## gaseous MoHF4, name: tetrafluorohydridomolybdenum
PBE0-D3(BJ)//ωB97X-D3(BJ) results
remark: not checked against measurements
vertical IP: 10.31 eV
vertical electron affinity (VEA): 2.08 eV
adiabatic electron affinity (EA_a): 3.07 eV
E(neutral) − E(anion) at the anion's equilibrium geometry: 3.73 eV

## Si(001)-(2×1) surface terminated with hydrogen except at the reaction site, band of the wag of SiH2 bonded to Cl and Ge (one mode per cell) at the reacting site after the step SiH2Cl2(g) → SiH2Cl* + Cl* (at neighbouring atoms of two dimers in one row (bare Ge and bare Ge)), in-plane cell area of 2.4 nm²
rev-vdW-DF2 results
remark: not checked against measurements; the product may have lower forms
infrared intensity I_⊥ (per cell, field perpendicular to the surface plane): 78 km/mol

## pristine Pt(111), one impact of a neutral 6.8 eV Xe atom, snapshot at maximum force on the projectile, 30° off normal, 0 K slab, initial line of flight 0.97 and 1.60 Å from two outermost-layer Pt atoms
RPBE on r2SCAN geometries results
remark: not checked against measurements; one trajectory, not a mean
system potential energy measured from that of the unperturbed target and the free projectile: 4.50 eV

## amorphous Al2O3 surface with an OH density of 7.2 nm⁻², reaction O-[C4H12NSi]* + HfCl4 → O-HfCl3* + [C4H12NSi]Cl at a full inhibitor layer of bis(dimethylamino)dimethylsilane (bound by SiMe2(NMe2)2 + H* → SiC4H12N* + C2H7N; 1.8 per nm²), A = 1.11 nm² per cell
HSE06-D3(BJ)//r2SCAN+rVV10 results
remark: not checked against measurements; an unconfirmed saddle; one patch of a glass that a learned potential made; the slab has a lower form
E_TS − E(separated reactants): 0.54 eV
activation energy E_a referenced to the adsorbed state: 2.14 eV

## melt-quenched amorphous InGaZnO4 (quench rate 3 K/ps), In atom (neighbours O at 2.02, 2.08, 2.29 and 2.53 Å; nearest metal Zn at 3.23 Å; 2.04 Å from the defect) with the most spin in its sphere at an O vacancy (charge +1; the missing O was bonded to 2 In and 1 Zn; nearest metals In at 2.0 Å, In at 2.1 Å, Zn at 2.1 Å, Ga at 2.9 Å and Zn at 3.4 Å)
HSE06 on r2SCAN geometries results
remark: not checked against measurements; a learned potential made the glass; this method's Ga and In couplings were 30 to 70% too small in two measured radicals; the isotropic part lacks core polarization; this form is never the stable one in HSE06
¹¹⁵In isotropic hyperfine coupling constant: 3514 MHz
principal ¹¹⁵In hyperfine coupling constant of least magnitude: 3447 MHz
middle eigenvalue of the In-115 hyperfine matrix (ordered by magnitude): 3449 MHz
¹¹⁵In hyperfine coupling tensor principal component (largest in magnitude): 3647 MHz

## amorphous HfO2 surface with an OH density of 6.7 nm⁻², reaction O-[C3H9Si]* + HfCp2Me2 → O-Hf(C5H5)2Me* + [C3H9Si]Me (HfCp2Me2 = bis(cyclopentadienyl)dimethylhafnium) at a full inhibitor layer of (dimethylamino)trimethylsilane (bound by SiMe3(NMe2) + H* → SiC3H9* + C2H7N; 2.5 per nm²), less one molecule per cell,, A = 1.19 nm² per cell
ωB97M-V//r2SCAN+rVV10 results
remark: not checked against measurements; a higher saddle may lie on the way; an unconfirmed saddle; one patch of a glass that a learned potential made
E_TS − E(separated reactants): 2.08 eV
activation energy E_a referenced to the adsorbed state: 3.33 eV

## β-Si3N4, Re_Si defect, M_tot = 1 μ_B at q = -2, M_tot = 0 μ_B at q = -3
DD-r2SCAN results
remark: one charge is never the lowest (negative U); such values missed their lab check
free-to-bound emission linewidth at 0 K (electron capture in charge state -2): 0.52 eV
spectral width of the emission at T = 0 K (h⁺ capture, initial q = -3): 0.52 eV

## W(CO)6 adsorbed on the clean Ir(111) surface, molecular adsorption, coverage 0.98 nm⁻²
r2SCAN+rVV10 results
remark: at best metastable, as a reacted form is lower in r2SCAN+rVV10
E_def(surface): 0.59 eV
adsorbate distortion energy: 2.19 eV
interaction energy between the deformed adsorbate and the deformed surface: -4.81 eV
change in nonlocal dispersion energy on adsorption: -1.01 eV

## Ni2AuSn4 (#166), cell and coordinates from the r²SCAN meta-GGA
r2SCAN + Boltzmann transport with a constant relaxation time results
remark: this method missed its lab check on Hall coefficients for a constant mean free path; the mean Hall coefficient's sign depends on the scattering that is assumed; so anisotropic that a polycrystal's value can lie far from the mean
ordinary low-field Hall coefficient R_H for B ∥ a at 295 K (negative for electrons): 1.41 ×10⁻¹⁰ m³/C
R_H (ordinary, B → 0, B ∥ c, T = 295 K, negative if electron-like): 1.10 ×10⁻¹⁰ m³/C
direction-averaged ordinary low-field Hall coefficient R_H at 295 K (negative for electrons): 1.30 ×10⁻¹⁰ m³/C

## amorphous In-Ga-Zn oxide (In:Ga:Zn = 10:1:1), In atom (bonded to 5 O; 3.61 Å from the defect) at an O vacancy holding one H (charge +1; as H on metal; the missing O was bonded to 3 In; nearest metals In at 1.8 Å, In at 2.2 Å, In at 2.3 Å, In at 3.2 Å and In at 3.6 Å)
r²SCAN results
remark: such values missed their lab check, which had only other elements; a learned potential made the glass
¹¹⁵In NMR quadrupolar coupling parameter C_Q: -244 MHz
EFG asymmetry parameter η: 0.71

## the gas-phase oxidative addition MoHCp(CO)2 + NH3 → MoH2(NH2)Cp(CO)2
ωB97X-D3(BJ) results
remark: a species has a lower, rearranged form
Hirshfeld atomic charge q(Mo) in the product: 0.40 e

## pristine Ru(0001), band of the C-H stretch of CH3 bonded to N (the higher in wavenumber of 2 such; 2 modes per cell) at the reacting site before the step NMe2* + H* → HNMe2 (earlier: HNMe2 dissociates at a bond to H), in-plane cell area of 1.0 nm²
r2SCAN+rVV10 results
remark: not checked against measurements
infrared intensity I_⊥ (per cell, field perpendicular to the surface plane): 27 km/mol

## anatase TiO2 with 1 In for Ti and 1 Sb for Ti in 8 formula units, lowest arrangement found, stress-free, space group P1, the ideal anatase cell's axes a ≤ b
LDA results
remark: not checked against measurements; includes local shifts around the defects
average polar shift of Ti in the a direction: 0.009 Å
mean Ti polar displacement along the b axis: 0.006 Å
average polar displacement of Ti along c: 0.007 Å

## [1-10]-axis Σ3 (44-5)/(-2-27) asymmetric tilt CSL boundary in W (bcc)
GGA-PBEsol results
remark: not checked against measurements
ideal work of separation: 6.85 J m-2

## the reaction CHCHCHCCHC* → CCHCHCCHC* + H* on Rh(111)
harmonic transition-state theory on rev-vdW-DF2 results
remark: this method missed its lab check on barriers
log₁₀ of the forward rate constant k_f (s⁻¹) at 200 °C: 10.7
log₁₀ of the forward rate constant k_f (s⁻¹) at 300 °C: 11.1
log₁₀ of the forward rate constant k_f (s⁻¹) at 400 °C: 11.5
300 °C reverse rate constant per site at unit coverages, log10(k/s⁻¹): 8.0

## Al(CH3)3 + SiH2 → Al(SiH2CH3)(CH3)2 (insertion, gas phase)
PW6B95-D3(BJ)//ωB97X-D3(BJ) results
enthalpy change of the reaction at 298 K: -224.8 kJ mol⁻¹

## S-covered Ni(100) at a coverage of 16.7 S atoms/nm², starting from the clean surface, reaction 1/2 S2(g) → S(surface), surface area of 0.96 nm² per cell
RPBE//r2SCAN+rVV10 results
remark: r2SCAN+rVV10 missed its lab check; a rebuilt layer, which a real surface needn't reach; its electronic state is in doubt
average ΔE of reaction over the coverage range from zero to the present coverage: -1.66 eV
average reaction energy from 12.5 per nm² to this coverage: -1.21 eV

## α-cristobalite SiO2(101) with 4.9 Q3 silanols (single Si-OH) per nm², reaction O-Hf(OEt)3* → O-Hf(OH)(OEt)2* + CH2=CH2 (alkene elimination; following O-H* + Hf(OEt)4 → O-Hf(OEt)3* + EtOH; the grafted Hf is bonded to one O and one OH of the surface), A = 1.63 nm² per surface cell
RPBE//r2SCAN+rVV10 results
remark: not checked against measurements
ΔE_rxn (separated products): 0.41 eV
E_rxn to the isolated products, best site sampled: 0.30 eV
energy change of reaction up to the adsorbed products: 0.57 eV
desorption energy of the volatile product: -0.15 eV

## 4H-SiC, Cu_Si defect, 4H polytype, charge -2, spin 1/2, on the hexagonal site of Si, about Cs symmetry, nucleus: Si with 4 C at 1.85 to 1.91 Å, 3.05 Å from the atom with the most spin, mean of 2 alike
PBEsol on HSE06 geometries results
∫(ρ↑ − ρ↓) dV over the atom's Voronoi cell: 0.018 electrons

## reactant complex of the gas-phase reaction HN(CH3)2 + SiCl(OSiH3)3 → HCl + Si(OSiH3)3(N(CH3)2), singlet; second reactant: a molecular model of a chloride; surface modeled: silica
PBE0-D3(BJ)//ωB97X-D3(BJ) results
remark: not checked against measurements
298 K enthalpy referenced to the isolated reactants: -27.3 kJ mol⁻¹

## an O vacancy near the interface of amorphous SiO2 on amorphous InGaZnO4 (model 2), 1.3 Å into the amorphous InGaZnO4 from interface 2, total charge +2, reaction: H in the O vacancy + H on a nearby anion → the vacancy + H2
r²SCAN results
remark: one path at one site in one model; not checked against measurements
E_a,rev: 0.17 eV

## potassium–chromium neutral-atom pair in isolation, state: lowest found, energy reference: free atoms
scalar-relativistic r2SCAN results
remark: not checked against measurements
energy relative to the separated atoms at R = 1.1 Å: 50.69 eV
energy relative to the separated atoms at R = 1.2 Å: 34.38 eV
energy relative to the separated atoms at R = 1.3 Å: 23.46 eV
energy relative to the separated atoms at R = 1.4 Å: 16.15 eV
energy relative to the separated atoms at R = 1.5 Å: 10.96 eV
energy relative to the separated atoms at R = 1.6 Å: 7.499 eV

## gaseous WF4Cl⁻, triplet, anion of: chlorotetrafluorotungsten
ωB97X-D3(BJ) results
widest angle at tungsten between two W–F bonds: 120 degrees

## reactant complex (RC) of MoOF4 + SiH3OH → Mo(OSiH3)(OH)F4 (gas phase), singlet; second reactant: a molecular model of a lone silanol, in its smallest model; surface modeled: silica
ωB97X-D3(BJ) results
S − S(separated reactants) at 298 K and 1 bar: -146.0 J/(mol K)
total Hirshfeld charge of the reactant 1 fragment: -0.13 e